DFT results

r2SCAN+rVV10 predicts that the etch step (*N)2(*NH)SiF + HCl(g) → (*N)(*NH)SiClF + *NH (HCl breaking the Si-N back bond (to *N)) on β-Si3N4(0001) with a mixed termination of 6.0 NH and 6.0 F per nm² (1.50 nm² supercell) (remark: one edge is a state of the slab's back) has a highest occupied level of the slab (before the step, relative to vacuum) of -6.26 eV and a lowest unoccupied level of the slab (before the step, relative to vacuum) of -1.67 eV.

r2SCAN on r2SCAN+rVV10 geometries predicts that a Si atom (in C6H18ClInSbSi2; bonded to 3 C and Sb; one of 2 alike) of the adsorbed product of the step O-InCl2* + Sb(SiMe3)3 → O-InCl(Sb(SiMe3)2)* + SiMe3Cl (earlier: InCl3 monomer binds at O-H and loses Cl as HCl) on α-cristobalite SiO2(101) surface with 4.9 single silanol groups per nm² (coverage 0.61 × 10¹⁴ cm⁻²) (remark: the product may have lower forms; less sure, as electrons probably drifted into a level that the hole pulls down) has a Bader charge of Si (with the core hole, counting its charge) of 1.22 e and an adsorbate's gain of Bader electrons with the core hole (which overstates the charge transfer) of 0.09.

DD-PBE0 on HSE06 geometries gives a Ca_Ga center in wurtzite gallium nitride (P6_3mc) (charge 0, spin 1/2, about Cs symmetry, nucleus: Ga with 4 N at 1.93 to 1.95 Å, 4.67 Å from the atom with the most spin, mean of 2 alike) a quadrupole coupling eQVzz/h of ⁶⁹Ga of -5.34 MHz and a net spin on the atom (in its Voronoi cell) of 0.004 electrons.

DFT (r2SCAN) gives a Ga atom (bonded to 5 O; 2.58 Å from the defect) at interstitial H (charge +1; as a hydroxyl; nearest metals Zn at 2.2 Å, In at 2.4 Å, In at 2.6 Å, Ga at 2.6 Å and In at 2.9 Å) in amorphous In-Ga-Zn oxide (In:Ga:Zn = 3:1:1) (remark: such values missed their lab check; a learned potential made the glass) a quadrupole coupling C_Q of ⁷¹Ga of -7.6 MHz and a field-gradient asymmetry η of 0.77.

HSE06 ΔSCF on r2SCAN+rVV10 geometries predicts that a surface Hf atom (bonded to 6 O, and to N of the adsorbate; 1.8 Å below the adsorbate-free surface's top heavy atom) beside intact adsorbed MeNH2 on hydroxylated monoclinic HfO2(-111), with 2.3 terminal OH and 2.3 bridging OH per nm² (coverage 0.76 per nm²) (remark: its lab check passed, but had no case like this; its calibration, in a metal, may not carry over; less sure for a transition metal in a compound) has a core-level Hf 4f7/2 binding energy (from the vacuum level of the adsorbate-free surface, calibrated to one measured line) of 21.40 eV.

LAK on r2SCAN geometries predicts that BAs (F-43m) at 3.12% Se occupancy of the As site (1.1×10²¹ Se atoms per cm³) (periodic dopants in the neutral charge state, lattice vectors of the r2SCAN-relaxed undoped host, spin-orbit effects omitted) (remark: the same calculation in HSE06 missed its lab check) has a computed change in the band gap (undoped host with as many electrons in jellium) of -0.009 eV, an optical effective mass (undoped host with as many electrons in jellium) of 0.377 m_e and a unscreened plasma energy (undoped host with as many electrons in jellium) of 2.04 eV.

HSE06 on r2SCAN geometries predicts that an In atom (neighbours O at 2.11, 2.13, 2.14, 2.18 and 2.23 Å; nearest metal Ga at 2.95 Å; 4.95 Å from the defect) at an O vacancy with one H 2.3 Å away (charge 0; as H on metal; the missing O was bonded to 2 Ga and 1 Zn; the metals nearest to the vacant site are Ga at 1.6 Å, Zn at 2.6 Å, Ga at 2.9 Å, Zn at 3.4 Å and Ga at 3.4 Å) in a-In–Ga–Zn–O with cation ratio In:Ga:Zn = 2:3:1 (remark: not checked against measurements; a learned potential made the glass; this method's Ga and In couplings were 30 to 70% too small in two measured radicals; the isotropic part lacks core polarization; this form is never the stable one in HSE06) has an isotropic ¹¹⁵In hyperfine coupling of 251 MHz, a principal ¹¹⁵In hyperfine value (smallest in size) of 246 MHz, a principal ¹¹⁵In hyperfine value (middle in size) of 246 MHz and a principal ¹¹⁵In hyperfine value (largest in size) of 260 MHz.

hybrid DFT (HSE06) predicts that the (Ti_Si + V_Si) complex in 4H-silicon carbide (P6_3mc) (hexagonal and quasi-cubic Si sites, net spin 2 μB at charge 0 and 3 μB at charge -1, metastable configuration at charge 0) (remark: the same atoms are lower as another defect; may be a broken-symmetry spin state; the spin is unsure; the pair isn't bound at some charges; such energies were too low in their lab check) has a vertical emission energy if radiative (electron capture at charge 0) of 1.88 eV, a vertical photoionization energy (electron release from charge -1) of 2.37 eV, a vertical emission energy if radiative (hole capture at charge -1) of 0.77 eV and a vertical photoionization energy (hole release from charge 0) of 1.26 eV.

DFT (r2SCAN) gives a Cr_Al center in cubic purple plague (Fm-3m) a Bader charge of Cr of 0.84 e, a magnetic moment of Cr of 3.70 μB, a relaxation volume of 2.8 Å³, a shortest Cr-Au distance of 2.66 Å and a shortest Cr-Al distance of 2.99 Å.

DFT (r2SCAN) predicts that an O atom (bonded to 3 In and 1 Zn; to 3 In without the defect; 2.83 Å from the defect) at an O vacancy holding one H (charge -1; as H on metal; the missing O was bonded to 2 In and 2 Zn; nearest metals Zn at 1.9 Å, In at 1.9 Å, Zn at 2.4 Å, In at 2.6 Å and Zn at 3.0 Å) in In-Zn-O in the amorphous phase (In:Zn at. ratio 1:2) (remark: such values missed their lab check; a learned potential made the glass; it may ionize in a larger cell; metals trap two of the electrons, and in HSE06 such forms are almost never as stable as charge +1; the sign means little, as η is near 1) has a quadrupole coupling C_Q of ¹⁷O of -2.44 MHz and a field-gradient asymmetry η of 0.94.

DFT (r2SCAN) gives a Re_Zr center in HZO (P-1) (ordered phase of the alloy) (remark: the spin is unsure) a unpaired electrons (charge -3) of 0.0, a unpaired electrons (charge -4) of 1, a unpaired electrons (charge -5) of 0.0, a local moment on the Re atom (charge +2, in its PAW sphere) of 0.82 μB, a local moment on the Re atom (charge +1, in its PAW sphere) of 1.62 μB and a local moment on the Re atom (charge 0, in its PAW sphere) of 2.50 μB.

r2SCAN+rVV10 predicts that the reaction Si-O + NH3 → Si-NH2 + H-O of one molecule with one Si-O bond in glassy ZrSiO4 (1.67 Å Si–O bond, the one site taken for a low TS, attacked Si neighbours 4 O, leaving O neighbours 1 Si and 2 Zr, 98° and 105° to the bond, FS) (remark: a learned potential made the glass; other bonds change too) has a distance from the attacked Si to the leaving O of 3.24 Å, a distance from the attacked Si to the molecule's N of 1.77 Å, a distance from the molecule's N to the transferred H of 3.37 Å and a distance from the leaving O to the transferred H of 0.98 Å.

hybrid DFT (HSE06) predicts that a silicon vacancy near the interface of pseudomorphic silicon on Si0.75Ge0.25(001) (distance into Si0.75Ge0.25 from interface 1: 7.6 Å, first coordination shell of 1 Ge and 3 Si) (remark: one site in one model; a broken-symmetry spin state; this method missed its lab check) has a vertical level above valence band of Si0.75Ge0.25 (charge 0 to -1) of 0.75 eV, a relaxation energy after the vertical transition (charge 0 to -1) of 0.19 eV, a vertical level above valence band of Si0.75Ge0.25 (charge -1 to 0) of 0.35 eV, a relaxation energy after the vertical transition (charge -1 to 0) of 0.21 eV and a mass-weighted displacement ΔQ between the charge states (0/-1) of 4.5 amu^½ Å.

rev-vdW-DF2 predicts that adsorbed (CH3)2NNH2 → adsorbed CH3N(CH2)NH2 + adsorbed H on Ru(0001) bearing 3.1 Me-amd ligands per nm² (1.59 nm² cell, Me-amd: N,N'-dimethylacetamidinate) (remark: this method missed its lab check on clean surfaces' barriers; any barrier to entering the layer is left out) has an energy of the transition state relative to the gas-phase reactant of 0.21 eV.

r2SCAN+rVV10 gives the ZrN(100)-supported Zn_4 cluster (bare support) (most stable of the structures adsorbed flat) a shortest Zn-Zn distance within the cluster of 2.65 Å, a shortest distance to a surface N atom of 2.17 Å, a net Bader charge on the cluster of -0.83 e, a net Hirshfeld spin moment on the cluster of 0.0 μB and an adhesion energy against the free cluster frozen in this shape (positive if bound) of 4.55 eV.

DFT (PBEsol) gives wurtzite-type GaN with lithium substituted on 8.33% and titanium on 16.7% of the cation sites (σ = 0, single SQS configuration, Ga36Ti8Li4N48) (remark: not checked against measurements) a longitudinal sound speed along c at open circuit of 7.34 km/s.